DFT results

HSE06 on r2SCAN+rVV10 geometries predicts that (Mg, Ta)-codoped w-AlN with Mg on 16.7% and Ta on 8.33% of cation sites ((0001) film at -3% biaxial strain, one quasi-random Al36Mg8Ta4N48 cell, lowest unconstrained path found for polarization reversal in 48 formula units) has a calculated band gap (at the transition state) of 2.97 eV.
DD-PBE0 on r2SCAN+rVV10 geometries predicts that anatase TiO2 with 3 Ga for Ti and 1 interstitial Ga in 16 formula units (lowest arrangement found, stress-free, space group P1) (remark: not checked against measurements) has a calculated band gap of 3.46 eV.